First-principles data

RbCuNi2S4 (Cmmm, No. 65)
functional: r²SCAN
total magnetic moment per atom: 0.00 μB per atom

Th2(CN2)N2 (P-3m1)
functional: r2SCANh
total magnetic moment per atom: 0.00 μB per atom

Mg5Au5Sn7 (R3m, No. 160)
functional: r²SCAN
total magnetic moment per atom: 0.00 μB per atom

CdGeN2 (I-42d, No. 122)
functional: r2SCAN+rVV10
total magnetic moment per atom: 0.00 μB per atom

SbAsTe (Pc, No. 7)
functional: r2SCAN+D4
total magnetic moment per atom: 0.00 μB per atom

La2WO6 (Ccce, No. 68)
functional: GGA-PBE
total magnetic moment per atom: 0.00 μB per atom

AgI (P3m1, No. 156)
functional: HSEsol
total magnetic moment per atom: 0.00 μB per atom

NiPd2H (P-3m1, No. 164)
functional: r²SCAN
total magnetic moment per atom: 0.00 μB per atom